{"formula": "AlCrCl6", "sg": "R3", "case": "double counting: following, kelvin: 600", "xc": "PBEsol+DMFT at 600 K", "share of the density of states projected onto magnetic ions at the poorer gap edge in dynamical mean-field theory (0 if there is no gap or a wide band sets it) [%]": 67, "mean long-time local moment on chromium in dynamical mean-field theory [μB]": 3.1}
{"formula": "Y2FeSnO7", "sg": "Imma", "case": "double counting: following, kelvin: 1200", "xc": "PBEsol+DMFT at 1200 K", "share of the density of states projected onto magnetic ions at the poorer gap edge in dynamical mean-field theory (0 if there is no gap or a wide band sets it) [%]": 0.0}
{"formula": "VCrRh6", "sg": "Fm-3m", "case": "double counting: fixed, kelvin: 600", "xc": "PBEsol+DMFT at 600 K with a fixed double counting", "share of the density of states projected onto magnetic ions at the poorer gap edge in dynamical mean-field theory (0 if there is no gap or a wide band sets it) [%]": 0.0}